Simulation summary

- fragmentation of a free SiH molecule into Si⁺ + H⁻ by inelastic electron scattering: PBE0-D3(BJ)//ωB97X-D3(BJ) (remark: not checked against measurements) thermochemical threshold energy at 0 K 10.59 eV
- formation of a rearranged WH$_3$⁺ ion via e⁻ + WH$_4$ → WH$_3$⁺ + H + 2e⁻ in the gas phase: r²SCAN-D4//ωB97X-D3(BJ) (remark: not checked against measurements; a ground state's spin is unsure) thermochemical threshold energy at 0 K 11.63 eV
- gas-phase ion-pair formation e⁻ + GeMe3Et → GeMe2Et⁺ + CH3⁻ + e⁻: r²SCAN-D4//ωB97X-D3(BJ) (remark: not checked against measurements) thermochemical threshold energy at 0 K 9.57 eV
- the gas-phase dissociative ionization e⁻ + InH2(OH) → InH(OH)⁺ + H + 2 e⁻: ωB97M-V//ωB97X-D3(BJ) (remark: not checked against measurements) thermochemical threshold energy at 0 K 10.05 eV
- process e⁻ + MgI(OH) → MgI + OH⁻ (dissociative attachment, gas phase): B2GP-PLYP-D3(BJ)//ωB97X-D3(BJ) (remark: not checked against measurements) thermochemical threshold energy at 0 K 2.80 eV
- gas-phase dissociative ionization e⁻ + Si(OH)3(OEt) → Si(OH)3 + OEt⁺ (rearranged) + 2 e⁻: r²SCAN-D4//ωB97X-D3(BJ) (remark: not checked against measurements) thermochemical threshold energy at 0 K 11.36 eV
- the gas-phase dissociative electron attachment e⁻ + GaCl2(OH) → GaCl2⁻ + OH: PBE0-D3(BJ)//ωB97X-D3(BJ) (remark: not checked against measurements) thermochemical threshold energy at 0 K 1.08 eV
- electron-impact fragmentation of CH$_2$NH$_2$ gas into the cation NH$_2$CH⁺ and the atomic anion H⁻, parent molecule: aminomethyl radical: PBE0-D3(BJ)//ωB97X-D3(BJ) (remark: not checked against measurements) thermochemical threshold energy at 0 K 10.71 eV
- electron-impact fragmentation of WOBr$_2$ gas into the cation WOBr⁺ and the atomic anion Br⁻: r²SCAN-D4//ωB97X-D3(BJ) (remark: not checked against measurements; a ground state's spin is unsure) thermochemical threshold energy at 0 K 9.15 eV
- gas-phase electron-impact dissociative ionization e + CH$_2$=CF → H⁺ + C$_2$HF + 2e, parent molecule: 1-fluorovinyl radical: CCSD(T)//ωB97X-D3(BJ) (remark: not checked against measurements) thermochemical threshold energy at 0 K 15.75 eV
- gas-phase dissociative ionization e⁻ + nHexNH2 → CH3CH2CH2CH2CH2CH2⁺ (rearranged) + NH2 + 2 e⁻, parent molecule: hexylamine: PBE0-D3(BJ)//ωB97X-D3(BJ) thermochemical threshold energy at 0 K 10.33 eV
- gas-phase dissociative ionization e⁻ + ZnCl(dmp) → ZnCl + dmp⁺ (rearranged) + 2 e⁻, dmp: 3-dimethylaminopropyl: r²SCAN-D4//ωB97X-D3(BJ) (remark: not checked against measurements) thermochemical threshold energy at 0 K 8.52 eV
- dissociative electron attachment to gas-phase OsI3 yielding I⁻ and OsI2: B2GP-PLYP-D3(BJ)//ωB97X-D3(BJ) (remark: not checked against measurements) thermochemical threshold energy at 0 K -0.56 eV
- gas-phase dissociative ionization e⁻ + IrCp(C2Me2)(CO) → IrCp(CO)⁺ + MeC≡CMe + 2 e⁻, C2Me2: 2-butyne: r²SCAN-D4//ωB97X-D3(BJ) (remark: not checked against measurements) thermochemical threshold energy at 0 K 9.64 eV
- the gas-phase dissociative electron attachment e⁻ + SnMe2Br2 → SnMeBr2⁻ + CH3: B2GP-PLYP-D3(BJ)//ωB97X-D3(BJ) (remark: not checked against measurements) thermochemical threshold energy at 0 K -0.39 eV
- the gas-phase dissociative ionization e⁻ + TaCl4(OSiMe3) → TaCl3(OSiMe3)⁺ + Cl + 2 e⁻: PBE0-D3(BJ)//ωB97X-D3(BJ) (remark: not checked against measurements) thermochemical threshold energy at 0 K 10.08 eV
- gas-phase dissociative ionization e⁻ + SiCl2(NHtBu) → SiCl(NHtBu) + Cl⁺ + 2 e⁻: r²SCAN-D4//ωB97X-D3(BJ) (remark: not checked against measurements) thermochemical threshold energy at 0 K 16.00 eV
- dissociative electron attachment to gas-phase TaHCl yielding TaH⁻ + Cl: PBE0-D3(BJ)//ωB97X-D3(BJ) (remark: not checked against measurements; a ground state's spin is unsure) thermochemical threshold energy at 0 K 4.14 eV
- ReO$_2$ + F⁻ channel of DEA to gaseous ReO$_2$F: B2GP-PLYP-D3(BJ)//ωB97X-D3(BJ) (remark: not checked against measurements) thermochemical threshold energy at 0 K 2.79 eV
- gas-phase dissociative ionization e⁻ + Zn(OEt)2 → Zn(OEt)⁺ + OEt + 2 e⁻: r²SCAN-D4//ωB97X-D3(BJ) (remark: not checked against measurements; a structure keeps a stray imaginary mode) thermochemical threshold energy at 0 K 11.58 eV
- fragmentation of a free ClF molecule into the Cl⁻ anion and atomic fluorine upon electron capture: r²SCAN-D4//ωB97X-D3(BJ) (remark: not checked against measurements) thermochemical threshold energy at 0 K -0.98 eV
- gas-phase electron-impact dissociative ionization TiI$_2$ + e⁻ → I⁺ + TiI + 2e⁻: ωB97M-V//ωB97X-D3(BJ) (remark: not checked against measurements; includes a large, rough spin-orbit shift) thermochemical threshold energy at 0 K 13.84 eV
- the gas-phase dissociative ionization e⁻ + CoMe(CO)3 → CoMe(CO)2⁺ + CO + 2 e⁻: r²SCAN-D4//ωB97X-D3(BJ) (remark: not checked against measurements; the double hybrid and the other functionals disagree; a ground state's spin is unsure) thermochemical threshold energy at 0 K 9.35 eV
- dissociative (e,2e) reaction of gas-phase ReO leading to O⁺ and atomic Re: B2GP-PLYP-D3(BJ)//ωB97X-D3(BJ) (remark: not checked against measurements; a ground state's spin is unsure; lacks the spin-orbit correction) thermochemical threshold energy at 0 K 18.72 eV